Simulation summary

| formula | space group | system | theory | result |
|---|---|---|---|---|
| Pt$_{5}$RhTa$_{6}$ | Immm | - | r²SCAN | permittivity at 633 nm (ε1) -1.8; permittivity at 633 nm (ε2) 34 |
| Y4RuAg | F-43m | - | r²SCAN | interband ε2 (3 eV) 12; interband ε2 (5 eV) 5.1 |
| Zn$_{3}$IrLa$_{2}$Ge$_{4}$ | P$\bar{4}$m2 | - | r²SCAN | colour CIELAB (L*) 81; colour CIELAB (a*) -2; colour CIELAB (b*) 5; colour CIELAB (C*) 5 |
| GaZnPt$_{2}$Y | I$\bar{4}$m2 | - | r²SCAN | field gradient Vzz (Y) 9.96 ×10²¹ V/m²; field gradient's asymmetry (Y) 0.00; field gradient Vzz (Zn) -1.82 ×10²¹ V/m²; field gradient's asymmetry (Zn) 0.00; quadrupole coupling size (Zn) 5.38 MHz; highest NQR line (Zn) 1.61 MHz |
| RhIrSb6 | C2/m | - | r²SCAN+rVV10 | states at the Fermi level per eV per atom of its element (Rh 4d) 0.002; states at the Fermi level per eV per atom of its element (Ir 5d) 0.00; states at the Fermi level per eV per atom of its element (Sb 5s) 0.00; states at the Fermi level per eV per atom of its element (Sb 5p) 0.001 |
| InAgLa | Imm2 | - | r²SCAN | permittivity at 633 nm (ε1) -3.4; permittivity at 633 nm (ε2) 20 |
| RbYTe2 | P63/mmc | - | r²SCAN+rVV10 | electron mass (in the ab plane) 0.47 m_e; electron mass (along c) 0.68 m_e |
| GaBaF$_{5}$ | C2/c | - | r²SCAN | electrons per atom (filled shells, Ba 5p) 5.9; band centre from the valence band top (filled shells, Ba 5p) -8.40 eV; electrons per atom (filled shells, Ga 4s) 0.4; band centre from the valence band top (filled shells, Ga 4s) -4.67 eV; electrons per atom (filled shells, Ga 4p) 0.6; band centre from the valence band top (filled shells, Ga 4p) -2.68 eV |
| InMnCdCl$_{5}$ | C2/c | - | r²SCAN+U+rVV10 | nearest neighbours (Mn–Cl) 2.37 Å; nearest neighbours (Cd–Cl) 2.53 Å; nearest neighbours (In–Cl) 3.01 Å |
| Sm$_{2}$NdCs$_{3}$Te$_{6}$ | C2/m | - | r²SCAN+rVV10 shifted to the HSE06 gap | refractive index at 589 nm (perpendicular to the ab plane) 2.64; refractive index at 589 nm (along b) 2.89; refractive index at 589 nm (along a) 2.89 |
| SnCa$_{2}$K$_{3}$Cl$_{9}$ | P$\bar{3}$m1 | 119Sn Mössbauer spectroscopy | r²SCAN+rVV10 | isomer shift against CaSnO3 or SnO2 (Sn) 4.43 mm/s; quadrupole splitting (Sn) 0.22 mm/s; field gradient Vzz (Sn) -2.64 ×10²¹ V/m²; field gradient's asymmetry (Sn) 0.00 |
| Au$_{3}$Cu$_{4}$Pd$_{2}$ | C2/m | - | r²SCAN | states at Fermi level with spin-orbit coupling 0.32 per eV per atom |